{"formula": "wurtzite aluminium antimonide", "observed": "AlSb (F-43m): bulk modulus 59.3 GPa (single crystal, 300 K)", "xc": "r2SCAN+D3(BJ)-ATM+SOC", "B0 [GPa]": 57}
{"formula": "tellurium-I", "case": "+1.5% (112̄0) biaxial strain", "xc": "PBEsol+D3(BJ)", "E_strain [meV per atom]": 4.066, "⟨σ∥⟩ (tension positive) [GPa]": 1.549}